Calculated properties

crystal; system; theory; remark; ⁷¹Ga C_Q [MHz]
amorphous InGaZnO4; "Ga atom (bonded to 4 O; 3.92 Å from the defect) at interstitial H (charge -1; as a hydroxyl; nearest metals Ga at 2.4 Å, Ga at 2.6 Å, Zn at 2.9 Å, In at 2.9 Å and Zn at 3.0 Å)"; LAK on r2SCAN geometries; "such values missed their lab check; a learned potential made the glass; it may ionize in a larger cell; metals trap two of the electrons, and in HSE06 such forms are almost never as stable as charge +1; includes a lasting rearrangement of the glass"; 13.5